Simulation summary

Within r2SCAN, the niobium manganese aluminum silicide Nb3Mn3AlSi2 (P-62m, no. 189) is found to have a volume of 15.0 Å³/atom.
Ge2ReO6 (P-31m, no. 162) was studied in r2SCAN, where its energy of formation equals -1.65 eV/atom.
the beryllium cobalt aluminum oxide Be4Co3Al5O16 (Pm, no. 6) was studied in r²SCAN+U, where its volume equals 8.1 Å³/atom.
Within r2SCAN, the (100) surface of Cs4Sb2I3Cl9 (P4mm) (remark: may be polar) is found to have a surface energy of 0.11 J/m2.
the ruthenium aluminum silicide RuAl2Si (Cmcm, no. 63) was studied in r2SCAN, where its density equals 5.18 g/cm³, its energy above competing phases equals 70 meV/atom, its cohesive energy equals 5.04 eV/atom and its states at Fermi level equals 0.33 per eV per atom.
La2Fe3CoGe4 (C222) was studied in PBEsol, where its net moment equals 0.00 μB/atom.
Within r2SCAN, YGeO3 (Pnma, no. 62) is found to have a calculated least direct gap of 4.76 eV.
YCoB2O6 (P2_1/c, no. 14) was studied in r²SCAN+U, where its energy of formation equals -2.63 eV/atom.
Zr2GeN4 (P2_12_12_1, no. 19) was studied in r2SCAN, where its energy of formation equals -1.22 eV/atom.
Within r²SCAN+rVV10, a (11-20)-oriented surface of lithium iron selenide LiFeSe2 (P3m1, no. 156) is found to have a surface energy of 0.31 J/m2.
the copper cobalt oxide CuCo2O3 (R3m, no. 160) was studied in r²SCAN+U, where its bulk modulus equals 152 GPa.
The (10-1) surface of CsRbKAuPb3Sn (Pc) (another cut) was studied in r²SCAN+rVV10 (remark: may be polar), where its surface energy equals 0.30 J/m2.
Within r2SCAN, Nb2SiO5 (P-1, no. 2) is found to have a calculated least direct gap of 0.29 eV.
Within HSE06, Ge2MoO7 (C2, no. 5) is found to have a calculated band gap of 3.70 eV.
Within r2SCAN, wurtzite LiF (P63mc) is found to have a bulk modulus of 58 GPa. In the lab, LiF (rocksalt, Fm-3m) shows a bulk modulus of 67 GPa (adiabatic).
Within r2SCAN, the (10-14) surface of KTiS2 (R-3m) is found to have a work function of 3.12 eV.
Within r2SCAN, the ruthenium boride Ru5B2 (P6_3/mmc, no. 194) is found to have an energy of formation of 0.12 eV/atom.
Within r²SCAN+U, MnSiO3 (P21/c) is found to have an energy of formation of -2.71 eV/atom. Experimentally, MnSiO3 (rhodonite, P-1) has a formation enthalpy of -1318 kJ/mol (298 K).
Ca(BrO3)2 (P-3, no. 147) was studied in r2SCAN, where its density equals 3.40 g/cm³, its energy above competing phases equals 113 meV/atom and its cohesive energy equals 3.10 eV/atom.
the gold aluminum silicide AuAlSi2 (P3m1, no. 156) was studied in r2SCAN, where its energy of formation equals -0.15 eV/atom.
Within r2SCAN, intermetallic MnAl3 (Pm-3m, no. 221) is found to have a volume of 14.8 Å³/atom.
Within r2SCAN, a (331)-oriented surface of cesium barium arsenide CsBaAs (F-43m, no. 216) is found to have a surface energy of 0.24 J/m2.
Ni4Mo11N16 (P3m1) was studied in r2SCAN, where its bulk modulus equals 292 GPa.
the barium ruthenium oxide Ba2Ru3O9 (I23, no. 197) was studied in r2SCAN, where its density equals 5.76 g/cm³, its energy above competing phases equals -6 meV/atom, its cohesive energy equals 5.27 eV/atom and its states at Fermi level equals 0.12 per eV per atom.
Within r²SCAN+U, the lithium manganese oxide Li4MnO3 (P6_3/mmc, no. 194) is found to have a volume of 9.5 Å³/atom.
Within r²SCAN+rVV10, CuSnOF7 (P1, no. 1) is found to have a volume of 12.3 Å³/atom.
LiCu2FeAl2O6 (R-3m, no. 166) was studied in r²SCAN+U, where its calculated band gap equals 1.31 eV.
Within r2SCAN, a (111)-oriented surface of cobalt silicide Co2Si (I4/mcm, no. 140) is found to have a work function of 4.60 eV.
the yttrium copper arsenide YCu3As2 (Pmmn, no. 59) (spin polarisation off) was studied in r2SCAN, where its volume equals 16.2 Å³/atom.
NbVO4F2 (P1, no. 1) was studied in r²SCAN+rVV10, where its energy of formation equals -2.89 eV/atom.
Within r2SCAN, the nickel nitride Ni9N (P321, no. 150) (remark: the magnetic order is undecided) is found to have a largest atomic moment of 0.85 μB, a magnetisation of 0.49 T, a size of the spin polarisation at Fermi level of 56 % and a lead of parallel spins over the best other order of 0.0 meV per magnetic atom.
the calcium hafnium germanide CaHfGe2 (P2_1/m, no. 11) was studied in r2SCAN, where its volume equals 21.0 Å³/atom.